Simulation summary

When rhombohedral LiTi2As3O12 in R-3c is calculated with r²SCAN, the effective mass of electrons is 3.50 mₑ.
When monoclinic V2AmCr2La3O12 in P2 is calculated with r²SCAN+U, the average volume per atom is 12 Å³ per atom.
When C10H14B2Cl4N2O4Pt in P-1 is calculated with r²SCAN+rVV10, the band-gap shift per unit pressure is 29.3 meV/GPa, the calculated band-gap deformation potential dE_g/d ln V is -0.42 eV, the calculated derivative of the smallest direct gap with respect to ln V is -0.42 eV and the inverse volume compressibility is 14.3 GPa.
We ran r²SCAN on tetragonal SnAl2Ru3 in P4/mmm and found that its imaginary part of the interband dielectric function at 3 eV is 12 and its imaginary part of the interband dielectric function at 5 eV is 5.4.